Calculated properties

Compound & Case & Method & Remark & Result \\
\hline
the reactant complex of the gas-phase protolysis Ru(Me-amd)2(CO)2 + N2H4 → Ru(Me-amd)(NH2NH)(CO)2 + HMe-amd & singlet; HMe-amd: N,N'-dimethylacetamidine, Me-amd: N,N'-dimethylacetamidinate & ωB97M-V//ωB97X-D3(BJ) & not checked against measurements & H$_{rel}$ (298 K, separated reactants as zero) -34.0 kJ/mol \\
O adsorbed on clean Au(111), coverage 3.4 nm⁻² & 0.87 nm² cell & r²SCAN+rVV10 & a rebuilt layer, which a real surface needn't reach & average Bader charge on added O atoms coordinated to 3 Au -0.83 e; average O–Au distance for added O with 3 bonded Au neighbours 2.054 Å \\